- a 6-atom Rh cluster on Si(111), with one CH3 on each top Si atom, lowest heaped or upright form: r2SCAN+rVV10 (remark: may include a change of the surface itself) shortest Rh-Rh distance within the cluster 2.40 Å, shortest distance to a surface H atom 1.92 Å, net Hirshfeld spin moment on the cluster 5.9 μB, adhesion energy against the free cluster frozen in this shape (positive if bound) 2.94 eV
- 4-atom rhodium cluster on the (111) surface of rhodium, energetically best arrangement flat on the substrate: PBEsol (remark: its magnetic state differs between methods) shortest Rh-Rh distance within the cluster 2.57 Å, shortest distance to a surface Rh atom 2.52 Å, net Bader charge on the cluster -0.02 e, net Hirshfeld spin moment on the cluster 0.0 μB, adhesion energy against the free cluster frozen in this shape (positive if bound) 11.58 eV
- Rh_4 on O-terminated TiN(111), O filling every site of the next N layer, energetically best mounded or standing shape: r2SCAN+rVV10 (remark: an idealized termination) shortest Rh-Rh distance within the cluster 2.40 Å, shortest distance to a surface O atom 2.08 Å, net Bader charge on the cluster 0.89 e, net Hirshfeld spin moment on the cluster 1.1 μB, adhesion energy against the free cluster frozen in this shape (positive if bound) 3.41 eV
- a 4-atom Rh cluster on fluorinated α-Al2O3(0001), with 15.3 bridging F per nm², lowest heaped or upright form: r2SCAN+rVV10 shortest Rh-Rh distance within the cluster 2.42 Å, shortest distance to a surface F atom 2.61 Å, net Bader charge on the cluster 0.07 e, net Hirshfeld spin moment on the cluster 6.0 μB, adhesion energy against the free cluster frozen in this shape (positive if bound) 0.54 eV
- a 5-atom Rh cluster on Ru(0001), with a quarter layer of O in hcp hollows (2×2), lowest heaped or upright form: r2SCAN+rVV10 (remark: the program warned about an electronic state; the slab's magnetism may be an artefact) shortest Rh-Rh distance within the cluster 2.45 Å, shortest distance to a surface O atom 2.01 Å, net Bader charge on the cluster 0.38 e, net Hirshfeld spin moment on the cluster 3.3 μB, adhesion energy against the free cluster frozen in this shape (positive if bound) 10.23 eV
- Rh_4/θ-TaN(0001)-Ta (clean surface, Ta-terminated), energetically best arrangement flat on the substrate: PBEsol shortest Rh-Rh distance within the cluster 2.87 Å, shortest distance to a surface Ta atom 2.46 Å, net Bader charge on the cluster -3.07 e, net Hirshfeld spin moment on the cluster 0.0 μB, adhesion energy against the free cluster frozen in this shape (positive if bound) 24.56 eV
- Rh_5 cluster on the clean GaN(10-10) surface, energetically best mounded or standing shape: r2SCAN+rVV10 shortest Rh-Rh distance within the cluster 2.42 Å, shortest distance to a surface N atom 2.19 Å, net Bader charge on the cluster 0.14 e, net Hirshfeld spin moment on the cluster 4.8 μB, adhesion energy against the free cluster frozen in this shape (positive if bound) 8.44 eV
- Rh_2/TiO2(110) (rutile, clean surface), energetically best arrangement flat on the substrate: r2SCAN+rVV10 (remark: depends on the slab's thickness) shortest Rh-Rh distance within the cluster 2.55 Å, shortest distance to a surface O atom 1.96 Å, net Bader charge on the cluster 0.48 e, net Hirshfeld spin moment on the cluster 0.0 μB, adhesion energy against the free cluster frozen in this shape (positive if bound) 4.47 eV
- a 6-atom Rh cluster on bare RuO2(110), lowest flat-lying form: PBEsol (remark: the slab's magnetism may be an artefact) shortest Rh-Rh distance within the cluster 2.42 Å, shortest distance to a surface O atom 1.98 Å, net Bader charge on the cluster 1.70 e, net Hirshfeld spin moment on the cluster 0.4 μB, adhesion energy against the free cluster frozen in this shape (positive if bound) 11.64 eV
- Rh_4 cluster on the clean ZrN(100) surface, energetically best mounded or standing shape: r2SCAN+rVV10 shortest Rh-Rh distance within the cluster 2.47 Å, shortest distance to a surface N atom 1.98 Å, net Bader charge on the cluster -2.06 e, net Hirshfeld spin moment on the cluster 0.0 μB, adhesion energy against the free cluster frozen in this shape (positive if bound) 11.85 eV
- adsorbed Rh cluster of size n = 5 on an isolated MoS2 monolayer with a 1/16 fraction of S vacancies in its top S plane, energetically best mounded or standing shape: r2SCAN+rVV10 shortest Rh-Rh distance within the cluster 2.41 Å, shortest distance to a surface S atom 2.21 Å, net Bader charge on the cluster 0.26 e, net Hirshfeld spin moment on the cluster 2.5 μB, adhesion energy against the free cluster frozen in this shape (positive if bound) 9.07 eV
- Rh_3 cluster on the clean NiAl(110) surface, energetically best arrangement flat on the substrate: r2SCAN+rVV10 shortest Rh-Rh distance within the cluster 2.55 Å, shortest distance to a surface Al atom 2.31 Å, net Bader charge on the cluster -2.98 e, net Hirshfeld spin moment on the cluster 0.0 μB, adhesion energy against the free cluster frozen in this shape (positive if bound) 10.99 eV
- 4-atom Rh cluster on bare W-terminated WC(0001), energetically best mounded or standing shape: r2SCAN+rVV10 shortest Rh-Rh distance within the cluster 2.56 Å, shortest distance to a surface W atom 2.53 Å, net Bader charge on the cluster -1.49 e, net Hirshfeld spin moment on the cluster 2.6 μB, adhesion energy against the free cluster frozen in this shape (positive if bound) 12.42 eV
- a 2-atom Rh cluster on Ta(110), lowest flat-lying form: r2SCAN+rVV10 shortest Rh-Rh distance within the cluster 2.99 Å, shortest distance to a surface Ta atom 2.45 Å, net Bader charge on the cluster -1.80 e, net Hirshfeld spin moment on the cluster 0.0 μB, adhesion energy against the free cluster frozen in this shape (positive if bound) 11.91 eV